When MgZn5O6 [R3, rhombohedral] is calculated with DFT (PBEsol), the hole conductivity effective mass (directional harmonic mean) is 0.577 m0.

We ran DFT (PBEsol) on Mg4CdO5 [Immm, orthorhombic] (pressure: 8 GPa) and found that its hole conductivity effective mass (directional harmonic mean) is 1.716 m0.

We ran r2SCAN meta-GGA on InAlP2 [R3m, rhombohedral] (uniaxial strain ∥ [11-20]: -2.4%) and found that its hole conductivity effective mass (directional harmonic mean) is 0.299 m0, its strain energy is 4.762 meV atom⁻¹ and its longitudinal stress in uniaxial tension (+) or compression (−) is -2.779 GPa.

We ran DFT (PBE) on CdZn3S2Se2 [Cmm2] (+0.8% biaxial strain in the (100) plane) and found that its hole conductivity effective mass (directional harmonic mean) is 0.277 m0, its strain energy is 0.907 meV atom⁻¹ and its ⟨σ∥⟩ (tension positive) is 0.868 GPa.

When YScAl2N4 [Pmm2, orthorhombic] (biaxially strained by -1.5% in the (100) plane) is calculated with DFT (PBE), the hole conductivity effective mass (directional harmonic mean) is 0.471 m0, the strain energy is 7.463 meV atom⁻¹ and the ⟨σ∥⟩ (tension positive) is -7.277 GPa.

We ran RPBE+D3 on Al4P3As [Pm] and found that its hole conductivity effective mass (directional harmonic mean) is 0.350 m0.

When MgHg2S3 [Pmn21, orthorhombic] is calculated with LAK, the hole conductivity effective mass (directional harmonic mean) is 0.480 m0.

We ran DFT (PBE) on Sb4GaVO10 [Cm] (-2.4% biaxial strain in the (001) plane) (remark: doubtful) and found that its hole conductivity effective mass (directional harmonic mean) is 2.757 m0.